First-principles data

compound	symmetry	case	method	remark	result
a-InZnO (In:Zn = 1:3)	-	O atom (bonded to 3 In and 1 Zn; 3.31 Å from the defect) at interstitial H (charge -1; as H on metal; nearest metals Zn at 1.8 Å, Zn at 1.9 Å, In at 2.1 Å, Zn at 2.9 Å and Zn at 3.0 Å)	LAK on r2SCAN geometries	such values missed their lab check; a learned potential made the glass; usually not the lowest form at this charge; the sign means little, as η is near 1	quadrupole coupling C_Q of ¹⁷O 1.39 MHz
gaseous Ti(SMe)4⁻	-	doublet, anion of: tetrakis(methanethiolato)titanium	ωB97X-D3(BJ)	-	Hirshfeld charge on the Ti atom 0.23 e; least positive Hirshfeld charge on one methanethiolato ligand -0.32 e; most positive Hirshfeld charge on one methanethiolato ligand -0.31 e; Hirshfeld spin population on the Ti atom 0.89; lowest Hirshfeld spin population on one methanethiolato ligand 0.02; highest Hirshfeld spin population on one methanethiolato ligand 0.03
Al in place of Hf paired with a vacancy of O at the 180° domain wall on (010) in polar orthorhombic (Pca21) Hf0.5Zr0.5O2	-	with the tetragonal pattern reversed and the polar layers in register, which is locally Pbca, cations ordered in planes that alternate along c, charge +1, defect at (0, 0, 0) and (0.25, -0.25, -0.25) of the non-polar parent's cell, 3-fold O site, one defect per 53 Å² of wall, wall moving with oxygen crossing the cation plane	PBEsol on r2SCAN+rVV10 geometries	not checked against measurements	barrier for the same area of wall without the defect 0.729 eV
hexagonal wurtzite Al0.83Sc0.17N with compensating cation and N vacancies at sublattice site fractions of 4.17% and 4.17% respectively	-	zero stress, one Al38Sc8N46 special quasirandom structure (SQS)	DFT (LDA)	-	static permittivity perpendicular to c (at fixed strain) 9.25; static permittivity along c (at fixed strain) 13.40
m-HfO2(-111) with 2.3 terminal and 2.3 bridging OH nm⁻², after Br substitution of 4.6 OH nm⁻²	-	lateral cell area of 1.31 nm²	r2SCAN+rVV10	-	shift of the vacuum level from the unmodified surface (against the potential deep in the slab) 1.14 eV
clean Si0.25Ge0.75(001)-(2×1)	-	reaction Si2H6(g) → Si2H5* + H* (dissociative adsorption) at the two atoms of one dimer (bare Si and bare Si), 2.51 nm² slab cell	transition-state theory on HSE06-D3(BJ)//r2SCAN+rVV10	r2SCAN+rVV10 missed its lab check on barriers; one random arrangement of the alloy	log10 of the rate of crossing the barrier in s⁻¹ (from the gas at 1 Torr, per free site, 500 °C) 4.4; log10 of the rate constant of crossing the barrier in s⁻¹ (from the adsorbed state, 300 °C) 10.8; log10 of the rate constant of crossing the barrier in s⁻¹ (from the adsorbed state, 400 °C) 11.0; log10 of the rate constant of crossing the barrier in s⁻¹ (from the adsorbed state, 500 °C) 11.2
the reaction CH2CNHC* → CH2CNC* + H* on Ru(0001)	-	-	r2SCAN+rVV10//rev-vdW-DF2	the same calculation in rev-vdW-DF2 missed its lab check	activation barrier from the adsorbed reactant 1.30 eV
gas-phase dissociation GeCl3(dmp) → GeCl3 + dmp	-	dmp: 3-dimethylaminopropyl	B2GP-PLYP-D3(BJ)//ωB97X-D3(BJ)	not checked against measurements	bond dissociation energy at 0 K 3.46 eV
scandium iridium germanide ScIrGe	Pnma, orthorhombic	r2SCAN-relaxed structure, b < a < c	DFT-PBEsol	-	ballistic conductance per area (across the (001) plane) 0.182 ×10¹⁵ S/m²; ballistic conductance per area (across the (100) plane) 0.153 ×10¹⁵ S/m²; ballistic conductance per area (across the (010) plane) 0.194 ×10¹⁵ S/m²; ballistic conductance per area (across the (110) plane) 0.184 ×10¹⁵ S/m²; ballistic conductance per area (across the (101) plane) 0.175 ×10¹⁵ S/m²; ballistic conductance per area (across the (011) plane) 0.202 ×10¹⁵ S/m²
amorphous InGaZnO4 of low density (5.53 g/cm³)	-	Zn atom (bonded to 4 O; to 5 O without the defect; 3.63 Å from the defect) at interstitial H (charge -1; as H on metal; nearest metals In at 1.7 Å, Ga at 2.9 Å, In at 2.9 Å, Ga at 3.4 Å and Ga at 3.5 Å)	DFT-r2SCAN	such values missed their lab check; a learned potential made the glass; usually not the lowest form at this charge; includes a lasting rearrangement of the glass	quadrupole coupling C_Q of ⁶⁷Zn -17.0 MHz; field-gradient asymmetry η 0.23
amorphous In-Ga-Zn oxide (In:Ga:Zn = 2:1:1)	-	Ga atom (neighbours O at 1.81, 1.88 and 1.90 Å; nearest metal Zn at 3.14 Å; 1.75 Å from the defect) with the most spin in its sphere at an O vacancy (charge +1; the missing O was bonded to 1 In and 2 Ga; nearest metals Ga at 1.8 Å, In at 2.0 Å, Ga at 2.2 Å, Zn at 3.4 Å and In at 3.6 Å)	DFT-r2SCAN	not checked against measurements; a learned potential made the glass; this method's Ga and In couplings were 30 to 70% too small in two measured radicals; the isotropic part lacks core polarization; this form is never the stable one in HSE06	isotropic ⁶⁹Ga hyperfine coupling 1706 MHz; principal ⁶⁹Ga hyperfine value (smallest in size) 1638 MHz; principal ⁶⁹Ga hyperfine value (middle in size) 1640 MHz; principal ⁶⁹Ga hyperfine value (largest in size) 1840 MHz
BN	F-43m	As on B's site, charge +1, 1 unpaired electron, no free-carrier scattering, 1e20 defects/cm³	r2SCAN + T-matrix and Boltzmann transport	this method missed its lab check on dopants that give free carriers; leaves out scattering by the defect's spin or reorientation	lattice thermal conductivity at 300 K (with only the defect's mass change) 353 W/(m K)